First-principles data

formula  symmetry  method  result
trigonal U2CN2  No. 164  r2SCAN  maximum local magnetic moment 0.89 Bohr magnetons; saturation magnetization 0.34 T; unsigned degree of spin polarisation at E_F 100 %; energetic preference for ferromagnetism over the lowest-lying alternative ordering 46 meV per magnetic atom
orthorhombic InMg2AgS4  No. 31  the study of doping limits (r2SCAN, against HSE06's band edges)  p-type pinning energy relative to the VBM 1.00 eV; E_CBM − E_pin for n-type doping 0.60 eV; lower of the n-type and p-type doping limits 0.60 eV